Computed values

## hydroxylated (001) surface of anatase TiO2 with 4.7 terminal OH groups per nm², surface Ti atom (bonded to 5 O, and to S of the adsorbate; 1.6 Å below the adsorbate-free surface's top heavy atom) beside intact adsorbed HexSH, at a coverage of 0.78/nm²
r2SCAN ΔSCF on r2SCAN+rVV10 geometries results
remark: its lab check passed, but had no case like this; the real surface's full reconstruction is left out; less sure for a transition metal in a compound
core-level Ti 2p3/2 binding-energy shift (relative to the substrate's own line): -0.18 eV
initial-state part of the Ti 2p3/2 shift (relative to the substrate's own line): -0.25 eV
final-state (screening) part of the Ti 2p3/2 shift (relative to the substrate's own line): 0.07 eV

## pristine (001) facet of C54-type TiSi2, surface Ti atom (bonded to 8 Si, and to S of the adsorbate; level with the adsorbate-free surface's top heavy atom) beside reacted SO2 (split into 2 × O (on Si and Ti) and S (on Si and Ti)), at a coverage of 0.64/nm²
PBEsol ΔSCF on r2SCAN+rVV10 geometries results
remark: its lab check passed, but had no case like this; the thin slab distorts; the surface is metastable, as it has a lower form; other products may be lower
core-level Ti 2p3/2 binding-energy shift (relative to the substrate's own line): 0.56 eV